Pu2TiF8 (C2/m)
functional: r2SCAN+U
electron effective mass me* along the a direction: 4.9 m_0

TlCu2MoCl8 (No. 2)
functional: r2SCAN+U+rVV10
effective electron mass at 23° to the a* axis: 9.2 m_0
electron effective mass at 5° from [111]: 13 m_0
electron effective mass at 24° from [01−1]: 20 m_0

BiHg4S2Cl5 (No. 4)
functional: r2SCAN+rVV10
electron effective mass me* along the b direction: 0.33 m_0
electron effective mass at 7° from the a axis: 0.58 m_0
me* at 7° from the ab-plane normal: 1.6 m_0

CuSe6F2 (No. 2)
functional: r2SCAN+rVV10
electron effective mass at 9° from [01−1]: 0.99 m_0
electron effective mass at 10° from [1−1−1]: 3.5 m_0
effective electron mass at 21° to the a* axis: 6.0 m_0

Na2Co(SeO4)2 (No. 2)
functional: r2SCAN+U
electron effective mass at 7° from the a axis: 0.58 m_0
electron effective mass at 12° from the normal to the ac plane: 0.65 m_0
electron effective mass along a direction 17° from [001]: 0.74 m_0

Ac4O2Se3F2 (No. 164)
functional: r2SCAN
electron effective mass in the ab plane: 0.63 m_0
conduction-band effective mass along c: 0.61 m_0

K2LiCuCl6 (No. 14)
functional: r2SCAN+rVV10
electron effective mass along a direction 5° from [001]: 4.0 m_0
electron effective mass me* along the b direction: 11 m_0
effective electron mass at 5° to the a* axis: 42 m_0

CsIrHF6 (No. 1)
functional: r2SCAN
electron effective mass along a direction 7° from [001]: 30 m_0